Simulation summary

[DFT (PBE)] Ge3Sn [R3m, No. 160], (11-20)-oriented surface, 8.5 Å film, hydrogen-capped: nucleus-to-nucleus film thickness excluding hydrogen atoms = 6.497 Å, shortest distance between non-H atoms = 2.477 Å
[DFT (PBEsol)] GeSi2 [C2/m], (010) surface, 7.8 Å film, hydrogen-capped: nucleus-to-nucleus film thickness excluding hydrogen atoms = 5.831 Å, shortest distance between non-H atoms = 2.342 Å
[DFT (PBE)] β-SiC, (110)-oriented surface, 9.3 Å film, hydrogen-capped: nucleus-to-nucleus film thickness excluding hydrogen atoms = 7.710 Å, shortest distance between non-H atoms = 1.874 Å
[DFT (PBE)] zinc-blende SiGe [F-43m], (110) surface, 4.0 Å film, hydrogen-capped: nucleus-to-nucleus film thickness excluding hydrogen atoms = 1.919 Å, shortest distance between non-H atoms = 2.397 Å
[DFT (PBEsol)] SnSiGe2 [Pmn21, No. 31], (100)-oriented surface, 4.1 Å film, hydrogen-capped: nucleus-to-nucleus film thickness excluding hydrogen atoms = 2.159 Å, shortest distance between non-H atoms = 2.380 Å
[DFT (PBEsol)] lonsdaleite Si, (11-20)-oriented surface, 15.3 Å film, hydrogen-capped: nucleus-to-nucleus film thickness excluding hydrogen atoms = 13.35 Å, shortest distance between non-H atoms = 2.342 Å
[r2SCAN meta-GGA] SnSi3 [P2/m, No. 10], (100)-oriented surface, 22.8 Å film, hydrogen-capped: nucleus-to-nucleus film thickness excluding hydrogen atoms = 21.93 Å, shortest distance between non-H atoms = 2.319 Å
[DFT (PBEsol)] GeSi5 [Imm2, No. 44], (100)-oriented surface, 7.8 Å film, hydrogen-capped: nucleus-to-nucleus film thickness excluding hydrogen atoms = 5.811 Å, shortest distance between non-H atoms = 2.343 Å
[DFT (PBE)] Ge2Si [Pmn21, No. 31], (100)-oriented surface, 4.0 Å film, hydrogen-capped: nucleus-to-nucleus film thickness excluding hydrogen atoms = 1.968 Å, shortest distance between non-H atoms = 2.403 Å
[DFT (PBEsol)] SiSn [Ama2], (100) surface, 4.2 Å film, hydrogen-capped: nucleus-to-nucleus film thickness excluding hydrogen atoms = 2.321 Å, shortest distance between non-H atoms = 2.351 Å
[DFT (PBEsol)] lonsdaleite-type Sn, (10-10)-oriented surface, 11.9 Å film, hydrogen-capped: nucleus-to-nucleus film thickness excluding hydrogen atoms = 9.181 Å, shortest distance between non-H atoms = 2.805 Å
[DFT (PBEsol)] Ge5C [I-4m2], (100) surface, 5.6 Å film, hydrogen-capped: nucleus-to-nucleus film thickness excluding hydrogen atoms = 3.970 Å, shortest distance between non-H atoms = 1.984 Å
[DFT (PBEsol)] SnSi7 [Cmm2, No. 35], (010)-oriented surface, 9.5 Å film, hydrogen-capped: nucleus-to-nucleus film thickness excluding hydrogen atoms = 8.267 Å, shortest distance between non-H atoms = 2.348 Å
[DFT (PBE)] Sn2GeSi [P3m1, No. 156], (11-20)-oriented surface, 6.4 Å film, hydrogen-capped: nucleus-to-nucleus film thickness excluding hydrogen atoms = 4.602 Å, shortest distance between non-H atoms = 2.443 Å
[DFT (PBE)] Si3Ge [Imm2, No. 44], (010)-oriented surface, 19.3 Å film, hydrogen-capped: nucleus-to-nucleus film thickness excluding hydrogen atoms = 16.85 Å, shortest distance between non-H atoms = 2.355 Å
[DFT (PBE)] ST12 Ge, (001)-oriented surface, 9.0 Å film, hydrogen-capped: nucleus-to-nucleus film thickness excluding hydrogen atoms = 7.461 Å, shortest distance between non-H atoms = 2.443 Å
[DFT (PBEsol)] SnSi2Ge3 [Imm2, No. 44], (010)-oriented surface, 6.1 Å film, hydrogen-capped: nucleus-to-nucleus film thickness excluding hydrogen atoms = 4.219 Å, shortest distance between non-H atoms = 2.376 Å
[r2SCAN meta-GGA] SnGe [Pmna, No. 53], (100)-oriented surface, 6.4 Å film, hydrogen-capped: nucleus-to-nucleus film thickness excluding hydrogen atoms = 4.468 Å, shortest distance between non-H atoms = 2.451 Å
[DFT (PBEsol)] SnGeSi [P3m1, No. 156], (11-20)-oriented surface, 4.2 Å film, hydrogen-capped: nucleus-to-nucleus film thickness excluding hydrogen atoms = 2.179 Å, shortest distance between non-H atoms = 2.386 Å
[DFT (PBE)] SnSi2 [P-3m1, No. 164], (11-20)-oriented surface, 6.2 Å film, hydrogen-capped: nucleus-to-nucleus film thickness excluding hydrogen atoms = 4.287 Å, shortest distance between non-H atoms = 2.358 Å
[DFT (PBEsol)] cubic diamond (C), (110)-oriented surface, 3.8 Å film, hydrogen-capped: nucleus-to-nucleus film thickness excluding hydrogen atoms = 2.467 Å, shortest distance between non-H atoms = 1.520 Å
[DFT (PBEsol)] SnGe4Si [P3m1], (11-20) surface, 6.1 Å film, hydrogen-capped: nucleus-to-nucleus film thickness excluding hydrogen atoms = 4.326 Å, shortest distance between non-H atoms = 2.396 Å
[DFT (PBE)] Si3Ge2Sn [P3m1, No. 156], (11-20)-oriented surface, 6.1 Å film, hydrogen-capped: nucleus-to-nucleus film thickness excluding hydrogen atoms = 4.376 Å, shortest distance between non-H atoms = 2.371 Å
[DFT (PBEsol)] Sn2SiGe3 [Cm, No. 8], (010)-oriented surface, 8.4 Å film, hydrogen-capped: nucleus-to-nucleus film thickness excluding hydrogen atoms = 6.329 Å, shortest distance between non-H atoms = 2.391 Å